Calculated properties

Mg2Ga2Se4S (P-3m1), start: r²SCAN, carriers: electrons by G0W0 from r²SCAN → minimum eigenvalue of the G0W0 electron effective mass tensor 0.15 m₀, G₀W₀ conduction-band effective mass in the heavy-mass direction 0.32 m₀, assured electron density-of-states effective mass (G0W0) 0.18 m₀, electron complexity factor (G0W0) 1, assured G₀W₀ conduction-band complexity factor 1
alpha-gallium oxide, start: r²SCAN, carriers: electrons by G0W0 from r²SCAN → minimum eigenvalue of the G0W0 electron effective mass tensor 0.25 m₀, G₀W₀ conduction-band effective mass in the heavy-mass direction 0.26 m₀, assured electron density-of-states effective mass (G0W0) 0.25 m₀, electron complexity factor (G0W0) 1, assured G₀W₀ conduction-band complexity factor 1